DFT results

* Na2CdSnSSe3 (space group Cm): DFT (PBEsol) average distance from the Cd site to its 4 nearest neighbors 2.629 Å
* CdBi2O6 (space group No. 12): r2SCAN meta-GGA average distance from the Cd site to its 4 nearest neighbors 2.320 Å
* HgCdSSe (space group No. 8): HSE06 hybrid DFT average distance from the Cd site to its 4 nearest neighbors 2.604 Å